DFT results

Q: What does PET-MAD-S 1.6 (machine-learned potential) give for hexagonal WC ((11-20) plane strained biaxially by +3%, remaining dimensions unchanged)?
A: The energy relative to the unstrained cell is 50.13 meV/atom and the mean in-plane stress, positive in tension is 24.74 GPa.

Task: estimate the MEAM (force field) result for Al (space group Fm-3m) (-2.4% uniaxial strain along [111]).
Answer: energy relative to the unstrained cell 2.531 meV/atom and uniaxial stress, positive in tension -2.027 GPa

Q: What does rigid-ion Morse (force field) give for B1 MgO (+0.8% [110] uniaxial strain)?
A: The energy relative to the unstrained cell is 0.477 meV/atom and the uniaxial stress, positive in tension is 1.994 GPa.

Q: What does PET-OMat-S (machine-learned potential) give for In4AlGaN6 (space group Pm) (+2% uniaxial strain along [100])?
A: The energy relative to the unstrained cell is 3.304 meV/atom and the uniaxial stress, positive in tension is 3.740 GPa.